Q: What does hybrid DFT (HSE06) give for HfZrBi(010) [#62] (7.8 Å slab)?
A: The WF is 3.51 eV.

Q: What does optB88-vdW give for Ta2NbCN2(11-20) [#156] (4.4 Å slab)?
A: The WF is 3.88 eV.

Task: estimate the TM result for BaCuSi(11-20) [#187] (8.2 Å slab).
Answer: WF 2.83 eV

Task: estimate the DFT (PBEsol) result for a slab model of the (110) surface of SrCd2 (thickness ≈ 11 Å).
Answer: WF 3.13 eV

Q: What does DFT (PBEsol) give for TaW4Mo4(100) [#139] (4.7 Å slab)?
A: The WF is 4.13 eV.

Q: What does DFT (r2SCAN) give for the (100) surface of Mg2ScCu [I4/mmm] (4.5 Å film)?
A: The WF is 3.45 eV.

Q: What does DFT (r2SCAN) give for InAlPSb(001) [#11] (9.7 Å slab)?
A: The WF is 4.38 eV.

Task: estimate the vdW-DF-C09 result for Ru3Co(0001) [#194] (8.3 Å slab).
Answer: WF 5.12 eV

Task: estimate the DFT (r2SCAN) result for Nb2B3(001) [#63] (9.3 Å slab).
Answer: WF 4.13 eV

Task: estimate the hybrid DFT (HSE06) result for TiTa2NbC4(100) [#119] (11.0 Å slab).
Answer: WF 3.54 eV

Task: estimate the DFT-LDA result for ZrIrNiAl(110) [#216] (6.6 Å slab).
Answer: WF 3.98 eV

Task: estimate the r²SCAN+D3(BJ) result for an atomically thin sheet of BiSb2Te4 [#166] (1-layer).
Answer: WF 4.27 eV

Task: estimate the DFT (PBEsol) result for BaMg5Pt2(010) [#71] (4.1 Å slab).
Answer: WF 3.11 eV

Q: What does HSEsol give for La5Cu4Zn(110) [#123] (10.2 Å slab)?
A: The WF is 2.88 eV.

Task: estimate the DFT (r2SCAN) result for the (010) surface of Ca2O2Cl3 [C2/m] (4.0 Å film).
Answer: WF 6.66 eV

Q: What does DFT (r2SCAN) give for a slab model of the (10-10) surface of Sr2LaAg6 (~14 Å thick ({11-20} of the parent hexagonal lattice), outermost Ag replaced by Au)?
A: The WF is 3.31 eV.